amorphous Al2O3 surface bearing 7.2 OH groups per nm², reaction O-H* + TiCl4 → O-TiCl3* + HCl, 1.11 nm² cell, gas at 10 Pa
functional: transition-state theory on r2SCAN+rVV10
remark: not checked against measurements; one patch of a glass that a learned potential made; other bonds change too; the slab has a lower form; with estimated vibrations
Arrhenius desorption energy E_des of the gaseous product, T = 250 °C: 0.42 eV
log10 of the attempt frequency for desorption of the volatile product in s⁻¹ at 250 °C: 17.0
log10 of the rate coefficient for desorption of the gaseous product in s⁻¹ at 250 °C: 13.0

clean W(110) surface, reaction Hf(OtBu)4 → Hf(OtBu)3* + OtBu* (Hf(OtBu)4 = tetrakis(tert-butoxo)hafnium) at a full inhibitor layer of pyridine (bound by pyridine → C5H4N* + ½ H2; 4.7 per nm²), less one molecule per cell,, 1.48 nm² cell, gas at 10 Pa
functional: transition-state theory on r2SCAN+rVV10
remark: not checked against measurements; from a constrained structure, not a true saddle; the final products' energy is unknown; the inhibitors move aside, over an unknown barrier; with estimated vibrations
log10 of the net turnover frequency in s⁻¹ at 150 °C, neglecting competing reactions: -30.2
log10 of the net turnover frequency in s⁻¹ at 250 °C, neglecting competing reactions: -25.8
log10 of the net turnover frequency in s⁻¹ at 350 °C, neglecting competing reactions: -22.8

Ir(C2H5)(CO)3* dissociation to Ir(C2H4)(CO)3* + H* on the IrAl(110) surface exposing both Al and Ir
functional: RPBE//rev-vdW-DF2
remark: this method puts whole depositions too far uphill
reaction energy with each species adsorbed separately: -0.13 eV

a 3-atom Cu cluster on monolayer MoTe2, lowest flat-lying form
functional: r2SCAN+rVV10
minimum Cu–Cu distance within the cluster: 2.31 angstrom
shortest distance to a surface Te atom: 2.48 angstrom
Σq_Bader over the cluster atoms: 0.26 e
μ_spin(cluster), Hirshfeld: 0.0 μ_B
binding energy of the cluster to the surface, relative to the free cluster in the same frozen geometry (positive if bound): 2.54 eV

orthorhombic Si2ON2 (#36), substitutional Ir impurity at the Si site
functional: r2SCAN meta-GGA
remark: the spin is unsure
unpaired electron count at charge +2: 1
unpaired electron count at charge +1: 0.0
unpaired electron count at charge 0: 1
unpaired electron count at charge -2: 1
unpaired electron count at charge -3: 2
unpaired electron count at charge -4: 1

inward diffusion of F at the Si-terminated C54-TiSi2(111) surface, axes a < b < c, the most weakly bound atom of an adsorbed layer of 4.4 F atoms/nm² (3 per cell), with the others left on the surface, from its most stable site on the surface to that up to 2.15 Å deep
functional: BEEF-vdW + harmonic transition-state theory on rescaled rev-vdW-DF2 geometries and vibrations
remark: not checked against measurements; the clean surface is partly reconstructed; metastable, as a structure with another adatom moved lies lower; a lower route may have been missed; the saddle leads to a state with another adatom moved
base-10 logarithm of the rate constant in s⁻¹ at 200 °C: -21.0
base-10 logarithm of the rate constant in s⁻¹ at 300 °C: -15.3
base-10 logarithm of the rate constant in s⁻¹ at 400 °C: -11.2

O at the Σ19 (331)[1-10] symmetric tilt grain boundary in fcc Cu, interstitial, 0.9 solute atoms per nm²
functional: r2SCAN + Landauer transport
remark: this method missed its lab check on pure metals' clean boundaries; may not be converged
excess specific resistance relative to the clean boundary: 0.108 fΩ m²
specific resistance (resistance × area): 0.362 fΩ m²
mean probability of electron backscattering at the interface: 29.5 %
area-normalized Landauer conductance: 0.8148 ×10¹⁵ S/m²

gas-phase electron-impact dissociative ionization Si(SiCl3)Cl2 + e⁻ → SiCl3⁺ + SiCl2 + 2e⁻
functional: B2GP-PLYP-D3(BJ)//ωB97X-D3(BJ)
remark: not checked against measurements
0 K thermochemical limit for the reaction: 9.44 eV

ferroelectric orthorhombic ZrO2, substitutional Mo impurity at the Zr site
functional: HSE06 hybrid DFT
remark: a charge may not be stable; the carriers may be the host's own
lowest stable charge state: -4 e

amorphous InGaZnO4, In atom (bonded to 6 O; 3.91 Å from the defect) at interstitial H (charge +1; as a hydroxyl; nearest metals Zn at 2.4 Å, Zn at 2.5 Å, Zn at 2.6 Å, In at 2.7 Å and Zn at 2.9 Å)
functional: r2SCAN meta-GGA
remark: such values missed their lab check, which had only other elements; a learned potential made the glass; includes a lasting rearrangement of the glass
C_Q(¹¹⁵In): -170 MHz
electric field gradient asymmetry parameter: 0.58

AlH(CH3)2* → AlH(CH3)* + CH3* on acac-precovered, Al-terminated θ-CuAl2(001) (2.2 acac/nm²), 1.83 nm² cell, acac: acetylacetonate
functional: harmonic transition-state theory on optB88-vdW//rev-vdW-DF2
remark: the same calculation in rev-vdW-DF2 missed its lab check on clean surfaces' barriers; the surface itself rearranges; the layer rearranges into a lower form than its reference; the layer has a lower arrangement that the search missed; counts from the reactant's rearranged layer
log10 of the rate constant of the forward reaction in s⁻¹ at 200 °C: 12.6
log10 of the rate constant of the forward reaction in s⁻¹ at 300 °C: 12.6
log10 of the rate constant of the forward reaction in s⁻¹ at 400 °C: 12.6

wurtzite GaN co-doped with Be (8.33% of cation sites) and Si (8.33% of cation sites), stress-free, one quasi-random Ga40Be4Si4N48 cell
functional: r2SCAN+rVV10
crystallographic density: 5.777 g cm⁻³
effective polar phonon frequency (⊥ c): 567 cm⁻¹
effective polar-mode frequency along the c-axis: 536 cm⁻¹